MgAs2 (magnesium arsenide) (P21/m)
functional: DFT-r2SCAN
average distance from the Mg site to its 10 nearest neighbors: 3.171 angstrom